{"formula": "baddeleyite (zirconium oxide)", "case": "sulfur dopant on an oxygen site (SO) (4-fold site), 1 in 16", "xc": "DFT-PBE", "substitutional energy [eV]": 4.4}